Crystal; Space group; Case; Method; Average DOS within approximately ±0.4 eV of the Fermi level [states/eV per atom]
Ag2As2S3Te3; Cm, No. 8; -; r2SCAN meta-GGA; 0.238
Ge5C; I-4m2; Al substituting for C, 1 in 5; GFN1-xTB (tight binding); 0.158
HfTaCN; R3m, No. 160; -; DFT (PBE); 0.284
Ti2SSe2Te; P3m1; Sb substituting for Ti (next to 3 Se and 3 Te), 1 in 8; rev-vdW-DF2; 0.580